CdP2 (space group I4122), mobile electrons by r2SCAN + spin-orbit coupling (remark: The undoped crystal's own electrons and holes change the coefficient by 10 μV/K or more up to 10¹⁸ per cm³ at 900 K, and the second set's often at heavier doping and lower temperature too. Those values hang on the gap, and on giving electrons and holes the same relaxation time. r2SCAN usually makes a gap too narrow. HSE06 gives these bands a gap of 1.36 eV) → maximum S²σ/τ at 300 K 4.7 ×10¹⁰ W/(m K² s), maximum S²σ/τ at 600 K 15 ×10¹⁰ W/(m K² s), maximum S²σ/τ at 900 K 32 ×10¹⁰ W/(m K² s)